DFT results

When the etch step (*Si)2(*SiH)SiF + H2O2(g) → (*Si)(*SiH)SiF(OH) + *Si(OH) (H2O2 breaking the Si-Si back bond) on (2×1) Si(100) with H on every dimer atom, one each (surface unit cell of 1.18 nm²) is calculated with HSE06-D3(BJ)//r2SCAN+rVV10 (remark: not checked against measurements), the reactant adsorption energy before reaction (negative means binding) is -0.35 eV and the E(product) − E(separated reactants) is -4.38 eV.
When gaseous Al2(C4H10NO)2(Me)4 in the saturated vapor over solid Al2(C4H10NO)2(Me)4 (C4H10NO has SMILES CNCCC[O-]) (molecular crystal, SG P21/c, 2 f.u./primitive cell) is calculated with r2SCAN-D4//rev-vdW-DF2 (remark: the same calculation in rev-vdW-DF2 missed its lab check on differences between like compounds; melting and decomposition are ignored; this method overstates metal-organics' vapor pressures, on average over tenfold), the mole fraction at T(P_vap = 1 Torr) is 0.59.
When ZrO2, tetragonal, S.G. P42/nmc, cation sites 12.5% Al and 12.5% Ta (zero pressure, one Zr24Al4Ta4O64 SQS) is calculated with DFT-PBEsol (remark: not checked against measurements; the tetragonal cell is distorted, and is tetragonal only on average; the cell is held, and may deform if free), the tr(ε∞)/3 is 5.37.
When oxygen vacancy (V_O) in amorphous InGaZnO4 quenched at 3 K/ps (number of atoms: 168, sample index: 1, Fermi level: CBM, reference: ½O2) is calculated with HISS (remark: a learned potential made the glass; not checked against measurements), the formation energy of the energetically most favourable site, charge 0 is 3.02 eV.
We ran r2SCAN+rVV10 on a Mo atom (bonded to O and 4 Cl, and to O of the surface) of intact adsorbed MoOCl4 on hydroxylated monoclinic HfO2(-111), with 2.3 terminal OH and 2.3 bridging OH per nm² (coverage 0.76 per nm²) (remark: partly dissociated, with a bond stretched by over 18%; a bond of the surface opens) and found that its Mo-O bond distance is 1.67 Å, its minimum Mo–Cl bond length is 2.30 Å, its Mo-Cl bond length (max) is 2.77 Å, its length of the Mo-O bond to the substrate is 1.84 Å and its height relative to the topmost heavy atom of the surface before adsorption is 1.2 Å.
We ran r2SCAN+rVV10 on Gd–Si co-doped polar o-phase ZrO2 (Pca2_1) with Gd on 12.5% and Si on 6.25% of cation sites, compensated by vacancies on 3.12% of O sites (zero pressure, one Zr26Gd4Si2O62 SQS) (remark: the polar phase is strongly distorted) and found that its effective number of nearest neighbors of Gd is 6.9, its mean bond distance of Gd to its bonded neighbours is 2.322 Å, its effective number of nearest neighbors of Zr is 6.3, its mean bond distance of Zr to its bonded neighbours is 2.133 Å, its effective number of nearest neighbors of Si is 4.3 and its mean bond distance of Si to its bonded neighbours is 1.707 Å.
When the reaction W((CH3)3CN)(N(CH3)2)2* → W((CH3)3CN)(N(CH3)2)* + N(CH3)2* on W(110) is calculated with harmonic transition-state theory on rev-vdW-DF2 (remark: this method missed its lab check on barriers), the log10 of the rate constant of the forward reaction in s⁻¹ at 200 °C is 2.7, the log10 of the rate constant of the forward reaction in s⁻¹ at 300 °C is 4.6, the log10 of the rate constant of the forward reaction in s⁻¹ at 400 °C is 6.0 and the log10 of the backward rate constant in site⁻¹ s⁻¹ at 300 °C and unit coverages is -0.4.
When the reaction NH2* + ethanedithiol → C2H5S2* + NH3 (ethanedithiol = 1,2-ethanedithiol) on amorphous Si3N4 with 4.3×10¹⁴ cm⁻² NH2 and 4.3×10¹⁴ cm⁻² NH (1.16 nm² supercell, gas pressure 10 Pa) is calculated with transition-state theory on rev-vdW-DF2//r2SCAN+rVV10 (remark: this method missed its lab check on sticking probabilities; a higher saddle may lie on the way; its edge-sharing tetrahedra may be unusually reactive; one patch of a glass that a learned potential made; the saddle covers only part of the step; the slab has a lower form), the Arrhenius activation energy of the surface reaction starting from the adsorbed state at 250 °C is 0.88 eV, the log10 of the forward rate constant from the adsorbed state (s⁻¹) at 250 °C is 2.5, the base-10 logarithm of the reverse rate coefficient in s⁻¹ at 250 °C is 12.3 and the log10 of the reactive sticking probability at 250 °C is -7.9.
We ran scalar-relativistic ωB97M-V on a neutral Ti atom interacting with a neutral As atom in vacuum (energies in the center-of-mass system, collision at zero impact parameter, lowest state found) (remark: not checked against measurements) and found that its distance of closest approach r0 at E = 1 eV is 1.792 Å, its distance of closest approach r0 at E = 3 eV is 1.699 Å, its distance of closest approach r0 at E = 10 eV is 1.521 Å, its distance of closest approach r0 at E = 30 eV is 1.290 Å, its distance of closest approach r0 at E = 100 eV is 1.019 Å and its distance of closest approach r0 at E = 300 eV is 0.771 Å.
When SiH2(NMe2)2 adsorbed on bare Mo(110) (molecularly adsorbed at 0.89 per nm²) is calculated with r2SCAN+rVV10, the surface distortion energy is 0.19 eV, the E_def(adsorbate) is 1.82 eV, the interaction energy (E_int) of the distorted fragments, adsorbate and surface is -5.52 eV and the non-local dispersion part of the adsorption energy is -0.74 eV.
We ran PBE0-D3(BJ)//ωB97X-D3(BJ) on the gas-phase dissociation InH2Et → InH2 + C2H5 (remark: not checked against measurements) and found that its 0 K bond dissociation energy is 2.38 eV.
We ran PBE0-D3(BJ)//ωB97X-D3(BJ) on the gas-phase abstraction Rh(acac)3 + OH → Rh(CH3C(O)CHC(CH2)O)(acac)2 + H2O (acac: acetylacetonate) (remark: the same calculation in ωB97M-V missed its lab check on transition metals' reaction enthalpies) and found that its ΔH of reaction at 298 K is -97.4 kJ/mol.
We ran r2SCAN+rVV10 on monoclinic (P21/c) ZrO2 with Mg on 3.12% of the cation sites and Nb on 6.25% of the cation sites (stress-free, one quasi-random Zr29Nb2MgO64 cell) and found that its average transverse effective charge Z*T of Nb is 6.28 e, its average transverse effective charge Z*T of Zr is 5.32 e, its average transverse effective charge Z*T of Mg is 2.41 e and its average transverse effective charge Z*T of O is -2.64 e.
When the gas-phase reaction SiMe3(OMe) + HF → SiMe3F + MeOH is calculated with r2SCAN-D4//PBE0-D3(BJ) (remark: not checked against measurements), the enthalpy change of the reaction at 298 K is -48.6 kJ/mol.
When the bcc Mo(001) / Si-terminated fluorite CoSi2(001) junction (stack order bottom → top, 13:9 coincidence-lattice match, strained by at most 0.4%, twist angle 34° between consecutive crystals' close-packed rows) is calculated with DFT-r2SCAN (remark: an idealized interface), the Q_Bader/A of the lower Mo is 1.8 e/nm² and the net areal Bader charge of the upper CoSi2 layer is -1.8 e/nm².
When the Σ5 (310)[001] symmetric tilt CSL boundary in L1₂ Al3Sc with Sc substituted by Mo (one solute per 1.06 nm² of GB, occupying the Sc site that is most compressed) is calculated with DFT-r2SCAN (remark: not checked against measurements), the solute binding energy relative to a substitutional site in bulk Al3Sc, negative if bound is -0.21 eV.